Calculated properties

Within r²SCAN+rVV10, Al(100) grown on CsPbCl3(100) (remark: this method failed a lab check: work of separation) is found to have a work of separation of 0.348 J/m².
Within r²SCAN+rVV10, CaHCl(001) grown on Rb2S(110) is found to have a work of separation of 0.212 J/m², a shortest film–substrate distance of 3.25 Å and an interfacial dipole shift of 0.542 eV.
Cu(001) on YAlO3(100) (orthorhombic perovskite structure) was studied in r²SCAN+rVV10 (remark: this method failed a lab check: a work of adhesion's change between two substrates), where its work of separation equals 1.26 J/m², its adhesion energy Wad (capped at twice the metal's surface energy) equals 1.26 J/m² and its wetting angle θ equals 112 °.
P21/c SrNb2O6(011) on Cmcm BaZnOS(001), fit 2 was studied in r²SCAN+rVV10, where its work of separation equals 0.681 J/m², its shortest film–substrate distance equals 2.62 Å and its interfacial dipole shift equals -0.362 eV.
CoSi2(111) grown on Cu(111) was studied in r²SCAN+rVV10, where its work of separation equals 3.15 J/m², its shortest film–substrate distance equals 2.20 Å and its contact potential difference Φ(CoSi2) − Φ(Cu) equals 0.296 eV.
Within r²SCAN+rVV10, Cu2O(110) grown on cubic CdSe(110) is found to have a work of separation of 1.17 J/m², a shortest film–substrate distance of 2.27 Å and an interfacial dipole shift of -0.696 eV.
BaTe3(101) grown on RbPrSe2(0001), fit 3 was studied in r²SCAN+rVV10, where its work of separation equals 0.425 J/m², its shortest film–substrate distance equals 2.76 Å and its interfacial dipole shift equals 2.51 eV.
Cu2WS4(001) grown on Bi2SiO5(100) was studied in r²SCAN+rVV10, where its work of separation equals 0.358 J/m², its shortest film–substrate distance equals 3.04 Å and its interfacial dipole shift equals -0.671 eV.